First-principles data

Q: What does DFT (r2SCAN) give for a two-dimensional structure of MoVS4?
A: The work function is 6.14 eV.